Simulation summary

DFT-PBEsol gives a (1 1 0) slab of ZrNi4In (F-43m, cubic) (spin polarization neglected) a surface energy of 2.0 J/m². DFT-HSE06 predicts that Sr4As2S (I-42d, tetragonal) has a magnetization M of 0.0 μB per atom. r²SCAN+U predicts that a (0 0 1) slab of BaV3O8 (P2_1/m, monoclinic) has a surface energy of 0.5 J/m². G0W0 with spin-orbit coupling predicts that PbTi2SnO6 (P4mm) has a calculated E_gap of 2.6 eV. DFT (LDA) gives a (20-21) slab of SrPd5 (P6/mmm, hexagonal) a surface energy of 1.6 J/m². DFT-PBEsol gives Zr8Ge7MoO32 (I-4, tetragonal) a density ρ of 6.10 g cm⁻³ and an energy relative to the most stable decomposition products of 32 meV per atom. r²SCANh predicts that HgZn7Ti8N16 (P1, triclinic) has a magnetization M of 0.0 μB per atom. DFT-r2SCAN gives LiNi4O5 (I4/m, tetragonal) a magnetization M of 0.0 μB per atom. DFT-r2SCAN gives Li5ICl4 (R-3m) a bulk elastic modulus of 30 GPa. DFT-r2SCAN predicts that Ba2MoO4 (I4/mmm) (no spin) has a ΔEf of -2.7 eV per atom. DFT-r2SCAN gives Ba4Nb3O10 (I4/mmm, tetragonal) a density ρ of 6.54 g cm⁻³, an energy relative to the most stable decomposition products of 0 meV per atom, a cohesive energy of the solid of 6.37 eV per atom and a N(EF) of 0.26 per eV per atom. r²SCAN+rVV10, against HSE06's band edges gives a H interstitial (H_i) in TlI-type SnS a ΔE_form(H_i, q = +1) at the VBM of 1.20 eV. r²SCAN+rVV10 gives Sr3Ag2Au3 (Cmcm, orthorhombic) a shear modulus of 21 GPa and a Young's modulus (Y) of 55 GPa. DFT-r2SCAN gives FeGa (R-3m, rhombohedral) a magnetization M of 1.2 μB per atom. r²SCAN+rVV10 predicts that PdIn16Nb15O48 (P1, triclinic) has a density ρ of 5.38 g cm⁻³, an energy relative to the most stable decomposition products of 160 meV per atom, a cohesive energy of the solid of 5.79 eV per atom and a N(EF) of 0.06 per eV per atom. DFT-r2SCAN predicts that Ce3GeTe2 (C2/m) (remark: the magnetic order is undecided) has a maximum on-site magnetic moment of 1.05 μB, a saturation magnetization of 0.07 T, a magnitude of the spin polarisation of the Fermi-level density of states of 17 % and an E(lowest non-FM order) − E(FM) of -8 meV per magnetic atom. DFT-r2SCAN predicts that a Br interstitial (Br_i) in MgRu2O6 (P4_2/mnm, tetragonal) has a lattice volume expansion due to a single bromine interstitial of 14.3 Å^3 and a Δμ_tot of the cell upon incorporation of a single Br atom of 0.00 μB. DFT-r2SCAN gives BaAu3Si (I4mm) a density ρ of 11.09 g cm⁻³, an energy relative to the most stable decomposition products of 26 meV per atom, a cohesive energy of the solid of 3.98 eV per atom and a N(EF) of 0.44 per eV per atom. DFT-HSE06 gives alpha-ZnP2O6 (C2/c, monoclinic) a calculated E_gap of 7.0 eV. DFT-r2SCAN gives a neutral N-site vacancy (V_N) in SmTh3N4 (R-3m, rhombohedral) (remark: 4f moments left out) a M_tot(with vacancy) − M_tot(pristine) of 0.00 μB. DFT-r2SCAN gives TlMo6S8 (R-3) (remark: the magnetic order is undecided) a maximum on-site magnetic moment of 0.10 μB, a saturation magnetization of 0.04 T, a magnitude of the spin polarisation of the Fermi-level density of states of 18 % and an E(lowest non-FM order) − E(FM) of 1 meV per magnetic atom. r²SCAN+rVV10 predicts that a (1 0 0) slab of spinel MgSc2Se4 has a semilocal ionisation potential IP = E_vac − EV of 5.78 eV and a semilocal electron affinity χ = E_vac − EC of 4.28 eV. DFT-r2SCAN gives SrPt2Bi2 (P2_1/m, monoclinic) a bulk elastic modulus of 81 GPa. DFT-r2SCAN predicts that a (0 0 1) slab of BaCu2O2 (I4_1/amd, tetragonal) has a surface energy of 0.8 J/m².